Formula  Method  Ba-C distance (centre to ligand) [Å]  Intrinsic atomic orbital charge on the central Ba [e]  Bader charge on the central Ba [e]
gaseous BaEt2  PBE0-D3(BJ)  2.594  1.86  1.38